Computed values

At the PBEsol level, BiSb3O2Se4 in Cm (remark: doubtful: the cell and its end members may not have kept one structure) shows an energy of mixing from Bi2OSe2 and Sb2OSe2 in the Cmc21 structure of 7.114 meV/atom.